Simulation summary

| compound | system | theory | remark | ¹⁷O quadrupole coupling constant (C_Q) [MHz] |
|---|---|---|---|---|
| amorphous InGaZnO4 | O atom (bonded to 2 In, 1 Ga and 1 Zn; 3.37 Å from the defect) at interstitial H (charge +1; as a hydroxyl; nearest metals In at 2.5 Å, In at 2.7 Å, Ga at 2.7 Å, Ga at 2.9 Å and In at 3.1 Å) | HSE06 on r2SCAN geometries | such values missed their lab check; a learned potential made the glass; the sign means little, as η is near 1 | 1.15 |